Calculated properties

formula	symmetry	system	functional	theoretical band gap [eV]	lab value
B2 C8 Hg1 N8	P3̄m1, trigonal	-1.5% biaxial strain in the (0001) plane	SCAN	4.99	-
CaO₂ (calcium dioxide)	Immm, orthorhombic	-2.25% biaxial strain in the (100) plane, other dimensions held	r²SCAN	2.51	-
As1 Hf1 Nb1 P1	P6̄m2, hexagonal	-	GGA-PBEsol	0.00	-
Cd3 S1 Se2	P3m1, trigonal	-	revM11	5.96	-
Mg3Zr	P4/mmm	-	HSE06	0.00	-
B2 Se1 Sn1 V4	P6̄m2, hexagonal	-	LDA+U	0.00	-
Ge1 Si1	R3, rhombohedral	at 5 GPa	BLYP	0.00	Si0.5Ge0.5 (alloy, amorphous): optical gap 1.43 eV (film, hydrogenated a-Si,Ge:H, about 50 at.% Ge, magnetron sputtered, Tauc plot)
Cs3 F4 Tl1	R3m, rhombohedral	-	HSE06	5.23	-
Nb2 Ta3	C2/m, monoclinic	-	OFR2	0.00	-
Lu3N2	P-3m1	on the lattice of Sc3N2	HSE06	0.00	-
Hg2 Mn1 S2 Se2 Zn1	P1, triclinic	-	GW (G₀W₀@r²SCAN)	1.15	-
O1 Sr1 Te1 Zn1	P6₃mc, hexagonal	-0.75% biaxial strain in the (10-10) plane	HSE06	2.93	-
SrNiPtZn2	Cmcm	-	vdW-DF3-opt1	0.00	-
Rb4 Se1 Te1	P4/mmm, tetragonal	-	DD-r²SCANH	3.63	-
Bi1 La1 Na2 Se4	P2/m, monoclinic	-	LDA	1.41	-
Cd1 Se1 Te2 Zn2	Imm2, orthorhombic	-	TASK	2.01	-